First-principles data

trigonal HgMgTe$_{4}$Zn$_{2}$ in P3m1 by GGA-PBEsol → lowest zone-centre optic mode frequency (negative when imaginary) 23.20 cm^-1
Ca2PtP in Amm2 by SevenNet-l3i5 (machine-learned potential) → lowest zone-centre optic mode frequency (negative when imaginary) 108.0 cm^-1
orthorhombic Au$_{3}$BiIn$_{2}$ in Cmcm by GGA-PBEsol → lowest zone-centre optic mode frequency (negative when imaginary) 38.02 cm^-1
CoPSe in P21/c by PET-OMat-S (machine-learned potential) → lowest zone-centre optic mode frequency (negative when imaginary) 127.0 cm^-1
tetragonal Ca$_{4}$Mg$_{5}$Sc in P4/mmm by GGA-PBEsol → lowest zone-centre optic mode frequency (negative when imaginary) 62.35 cm^-1
hexagonal N$_{2}$PSnZr$_{4}$ in P$\bar{6}$m2 by GGA-PBEsol → lowest zone-centre optic mode frequency (negative when imaginary) 81.27 cm^-1
orthorhombic Co$_{2}$Cr in Cmcm by PET-OMat-S (machine-learned potential) → lowest zone-centre optic mode frequency (negative when imaginary) 129.6 cm^-1
monoclinic C$_{3}$Nb$_{2}$Zr$_{2}$ in C2/m by PET-OMAD-S (machine-learned potential) → lowest zone-centre optic mode frequency (negative when imaginary) 190.7 cm^-1
Hf2ZrC2N in P3m1 by MACE-MPA-0 (machine-learned potential) → lowest zone-centre optic mode frequency (negative when imaginary) 100.8 cm^-1
monoclinic ordered In$_{0.5}$Al$_{0.5}$S in C2/m by SevenNet-0 (machine-learned potential) → lowest zone-centre optic mode frequency (negative when imaginary) 40.14 cm^-1
CaTcF6 in Fm-3m by SevenNet-l3i5 (machine-learned potential) → lowest zone-centre optic mode frequency (negative when imaginary) 28.84 cm^-1
orthorhombic GeMo$_{3}$Si$_{5}$ in Imm2 by GGA-PBEsol → lowest zone-centre optic mode frequency (negative when imaginary) 168.6 cm^-1
Ga5P2As2Sb in C2 by GGA-PBEsol → lowest zone-centre optic mode frequency (negative when imaginary) 82.35 cm^-1
orthorhombic CaHf$_{2}$N$_{4}$Sc in Imma by PET-MAD-S 1.6 (machine-learned potential) → lowest zone-centre optic mode frequency (negative when imaginary) 118.3 cm^-1
monoclinic CoCu$_{5}$Ni$_{4}$ in C2/m by GGA-PBEsol → lowest zone-centre optic mode frequency (negative when imaginary) 115.0 cm^-1
orthorhombic MoV$_{3}$ in Cmcm by PET-OMat-S (machine-learned potential) → lowest zone-centre optic mode frequency (negative when imaginary) 168.5 cm^-1
rhombohedral Cu$_{3}$Pd$_{3}$Pt in R$\bar{3}$ by GGA-PBEsol → lowest zone-centre optic mode frequency (negative when imaginary) 90.30 cm^-1
orthorhombic O$_{5}$RuW in Amm2 by PET-MAD-S 1.6 (machine-learned potential) → lowest zone-centre optic mode frequency (negative when imaginary) 75.14 cm^-1
Sr5Si4 in C2/m by MACE-MPA-0 (machine-learned potential) → lowest zone-centre optic mode frequency (negative when imaginary) 58.44 cm^-1
CaMg2Ir in Cmcm by MACE-MPA-0 (machine-learned potential) → lowest zone-centre optic mode frequency (negative when imaginary) 57.37 cm^-1
hexagonal CuSc$_{3}$Si$_{2}$Zn$_{3}$ in P$\bar{6}$2m by PET-OMat-S (machine-learned potential) → lowest zone-centre optic mode frequency (negative when imaginary) 125.2 cm^-1
monoclinic CoNi$_{2}$Si$_{2}$Ti in P2$_{1}$/m by PET-OMat-S (machine-learned potential) → lowest zone-centre optic mode frequency (negative when imaginary) 112.9 cm^-1
tetragonal As$_{2}$Ni$_{7}$Ta in I4/mmm by GGA-PBEsol → lowest zone-centre optic mode frequency (negative when imaginary) 91.15 cm^-1
tetragonal AgLiO$_{4}$S in I$\bar{4}$ by MACE-MPA-0 (machine-learned potential) → lowest zone-centre optic mode frequency (negative when imaginary) 68.67 cm^-1
orthorhombic H$_{4}$PtSr in Immm by PET-OMat-S+D3(BJ) (machine-learned potential) → lowest zone-centre optic mode frequency (negative when imaginary) 93.70 cm^-1
orthorhombic Co$_{6}$CuTi$_{5}$ in Immm by PET-OMat-S (machine-learned potential) → lowest zone-centre optic mode frequency (negative when imaginary) 110.3 cm^-1
monoclinic Co$_{4}$Ni$_{3}$Pd in C2/m by EAM (force field) → lowest zone-centre optic mode frequency (negative when imaginary) 78.42 cm^-1
rhombohedral BiSiTe$_{3}$ in R$\bar{3}$ by rVV10 → lowest zone-centre optic mode frequency (negative when imaginary) 27.94 cm^-1
rhombohedral Cu$_{2}$Sb$_{3}$ in R$\bar{3}$c by GGA-PBEsol → lowest zone-centre optic mode frequency (negative when imaginary) 21.95 cm^-1
orthorhombic CaCuIrLa in Amm2 by PET-OMat-S (machine-learned potential) → lowest zone-centre optic mode frequency (negative when imaginary) 79.43 cm^-1
Fe3Co3Ni in I4mm by EAM (force field) → lowest zone-centre optic mode frequency (negative when imaginary) 89.26 cm^-1
tetragonal CoGaPtTi in I$\bar{4}$m2 by GGA-PBEsol → lowest zone-centre optic mode frequency (negative when imaginary) 129.6 cm^-1